First-principles data

| Formula | Space group | Theory | Remark | Formation energy per atom [eV/atom] |
|---|---|---|---|---|
| VSb3Se8 | R-3m, no. 166 | HSE06+D3(BJ) | doubtful: it includes the strain energy of another functional's geometry | -0.4 |
| Sn2TiSe6 | P-31m, no. 162 | rev-vdW-DF2 | - | -0.5 |
| FrRbK2Br4 | P2/m, no. 10 | GGA-PBEsol | - | -1.8 |
| Mn2Pt3Ni5 | P4/mmm, no. 123 | r²SCAN | doubtful | -0.2 |
| Pt8Ag | I4/mmm | r²SCAN | - | 0.0 |
| Sr8Bi3SbO2 | Amm2, no. 38 | PBEsol+D3(BJ) | doubtful: it includes the strain energy of another functional's geometry | -1.7 |
| Ca2GeS4 | Fddd, no. 70 | r²SCAN | - | -1.6 |
| L-LiTa3O8 | - | SevenNet-0+D3(BJ) (machine-learned potential) | - | -2.9 |
| La6PSb5 | C2/m, no. 12 | DFT-LDA | doubtful: it includes the strain energy of another functional's geometry | -1.3 |
| CaGa4O7 | C2/c, no. 15 | r2SCAN+D3(BJ) | - | -2.3 |
| Cs2ThIBr5 | I4mm, no. 107 | GGA-PBEsol | - | -1.9 |
| Sc3Sn3Si2 | P-62m, no. 189 | OFR2 | doubtful: it includes the strain energy of another functional's geometry | -0.5 |